Computed values

compound, symmetry, theory, calculated band gap [eV]
kozyrevskite (Cu4O(AsO4)2), -, r2SCAN+U, 1.98
monoclinic V2Ir3Pt3, "Pm, monoclinic", r²SCAN, 0.00